Crystal; Case; Functional; Remark; Thermochemical threshold energy at 0 K [eV]
appearance of Cl⁺ from gaseous MgCl(NH2) under electron impact (co-products: Mg(NH2) + 2 e⁻); -; r²SCAN-D4//ωB97X-D3(BJ); not checked against measurements; 17.81
gas-phase dissociative electron attachment e⁻ + RhCp(CO)(OH2) → Rh(CO)(OH2)⁻ + Cp; -; PBE0-D3(BJ)//ωB97X-D3(BJ); not checked against measurements; 1.69
Br⁻ + GeF3⁺ ion-pair channel of gas-phase GeF3Br under electron impact; -; PBE0-D3(BJ)//ωB97X-D3(BJ); not checked against measurements; 10.25
reaction C5F10O(g) + e⁻ → CF3C(O)C(CF3)2⁻(g) + F(g); parent molecule: perfluoro(3-methyl-2-butanone); ωB97M-V//ωB97X-D3(BJ); not checked against measurements; 0.34
gas-phase dissociative ionization e⁻ + Si(NH2)(OMe)2 → Si(NH2)(OMe)⁺ + OCH3 + 2 e⁻; -; B2GP-PLYP-D3(BJ)//ωB97X-D3(BJ); not checked against measurements; 11.05
W(CO)4⁺ + C2H4 + 2e⁻ channel in electron ionization of gas-phase W(C2H4)(CO)4; -; PBE0-D3(BJ)//ωB97X-D3(BJ); not checked against measurements; 10.04
appearance of F⁺ from gaseous WH2F2 under electron impact (co-products: WH2F + 2 e⁻); -; ωB97M-V//ωB97X-D3(BJ); "not checked against measurements; a ground state's spin is unsure"; 23.26
the gas-phase dissociative electron attachment e⁻ + Nb(OMe)3 → Nb(OMe)2⁻ + OCH3; -; B2GP-PLYP-D3(BJ)//ωB97X-D3(BJ); "not checked against measurements; spin-contaminated"; 3.81
gas-phase dissociative ionization e⁻ + ReO2(OMe) → ReO(OMe)⁺ + O + 2 e⁻; -; PBE0-D3(BJ)//ωB97X-D3(BJ); not checked against measurements; 14.76
gas-phase electron-impact dissociative ionization Ni(PF3)4 + e⁻ → PF3⁺ + Ni(PF3)3 + 2e⁻; -; B2GP-PLYP-D3(BJ)//ωB97X-D3(BJ); not checked against measurements; 13.26
O⁻ + SiF2⁺ ion-pair channel of gas-phase SiOF2 under electron impact; -; r²SCAN-D4//ωB97X-D3(BJ); not checked against measurements; 14.37
gas-phase ion-pair formation e⁻ + ZrCpMe3 → ZrMe3⁺ + Cp⁻ + e⁻; -; B2GP-PLYP-D3(BJ)//ωB97X-D3(BJ); not checked against measurements; 9.08
appearance of I⁺ from gaseous GeCl2I2 under electron impact (co-products: GeCl2I + 2 e⁻); -; CCSD(T)//ωB97X-D3(BJ); not checked against measurements; 12.68
the gas-phase dissociative electron attachment e⁻ + NbO(OMe) → Nb(OMe)⁻ + O; -; B2GP-PLYP-D3(BJ)//ωB97X-D3(BJ); not checked against measurements; 7.13
gas-phase dissociative electron attachment e⁻ + NiCl2(SMe2) → NiCl(SMe2) + Cl⁻; -; ωB97M-V//ωB97X-D3(BJ); not checked against measurements; -0.42
gas-phase ion-pair formation e⁻ + AlH2(tBu) → AlH2⁻ + tBu⁺ + e⁻; -; PBE0-D3(BJ)//ωB97X-D3(BJ); not checked against measurements; 8.43
reaction GeCl2Br2(g) + e⁻ → GeClBr2⁻(g) + Cl(g); -; B2GP-PLYP-D3(BJ)//ωB97X-D3(BJ); not checked against measurements; -0.14
ion-pair dissociation of gaseous Te(CF3) into Te⁻ and CF3⁺ by electron impact; -; B2GP-PLYP-D3(BJ)//ωB97X-D3(BJ); not checked against measurements; 9.30
gas-phase dissociative ionization e⁻ + WOF4(OMe2) → WOF4⁺ + Me2O + 2 e⁻; -; PBE0-D3(BJ)//ωB97X-D3(BJ); not checked against measurements; 13.50
gas-phase dissociative electron attachment e⁻ + MoCp(allyl)(CO)2 → MoCp(CO)2⁻ + allyl; -; PBE0-D3(BJ)//ωB97X-D3(BJ); not checked against measurements; 1.77
gas-phase dissociative electron attachment e⁻ + Ga(iPr) → Ga⁻ + iPr; -; ωB97M-V//ωB97X-D3(BJ); "not checked against measurements; an atom's spin-orbit lowering may be too small"; 2.03
reaction CHCl2I(g) + e⁻ → CCl2I⁺(g) + H(g) + 2e⁻; -; CCSD(T)//ωB97X-D3(BJ); -; 11.73
gas-phase dissociative ionization e⁻ + 1-C4H8 → CH3CH2CHCH⁺ (rearranged) + H + 2 e⁻; parent molecule: 1-butene; r²SCAN-D4//ωB97X-D3(BJ); -; 11.67
the gas-phase dissociative electron attachment e⁻ + SiCl2(SMe2) → SiCl(SMe2)⁻ + Cl; -; ωB97M-V//ωB97X-D3(BJ); "not checked against measurements; a ground state's spin is unsure"; 3.74
the gas-phase dissociative electron attachment e⁻ + GeHEt → GeH + C2H5⁻; -; PBE0-D3(BJ)//ωB97X-D3(BJ); not checked against measurements; 2.85
gas-phase ion-pair formation e⁻ + TeCl(OMe) → TeCl⁻ + OCH3⁺ (rearranged) + e⁻; -; B2GP-PLYP-D3(BJ)//ωB97X-D3(BJ); not checked against measurements; 7.13
gas-phase dissociative electron attachment e⁻ + AsCl2(NEt2) → AsCl2⁻ + NEt2; -; B2GP-PLYP-D3(BJ)//ωB97X-D3(BJ); "not checked against measurements; a ground state's spin is unsure"; 0.89
gas-phase ion-pair formation e⁻ + GeH3(OSiMe3) → GeH3⁻ + OSiMe3⁺ (rearranged) + e⁻; -; r²SCAN-D4//ωB97X-D3(BJ); not checked against measurements; 8.73
gas-phase dissociative electron attachment e⁻ + Zr(NEtMe)2 → Zr(NEtMe) + NEtMe⁻; -; r²SCAN-D4//ωB97X-D3(BJ); "not checked against measurements; a ground state's spin is unsure"; 3.34
the gas-phase dissociative ionization e⁻ + ZrCl2(NMe2) → ZrCl(NMe2) + Cl⁺ + 2 e⁻; -; B2GP-PLYP-D3(BJ)//ωB97X-D3(BJ); "not checked against measurements; a ground state's spin is unsure"; 18.38
gas-phase dissociative electron attachment e⁻ + Rh(thd)(CO) → Rh(thd)⁻ + CO; thd: 2,2,6,6-tetramethyl-3,5-heptanedionato; r²SCAN-D4//ωB97X-D3(BJ); "not checked against measurements; a ground state's spin is unsure"; 1.88
the gas-phase dissociative electron attachment e⁻ + SnFBr → SnF + Br⁻; -; B2GP-PLYP-D3(BJ)//ωB97X-D3(BJ); not checked against measurements; 0.26